Calculated properties

BaCdH2O2At2 [Cm] was studied in rMGGAC, where its electron band mass equals 0.36 m₀.

Pb4SSe2Te [R3m] was studied in r²SCAN+SOC, where its electron band mass equals 0.41 m₀.

Within DFT (PBEsol), In2GaAlSb3P [P1] (remark: doubtful: the gap is so narrow that the bands may be inverted) is found to have an electron band mass of 0.03 m₀.

Within HSE06+D3(BJ), HfZr2S4Se2 [P-3m1] is found to have an electron band mass of 0.54 m₀.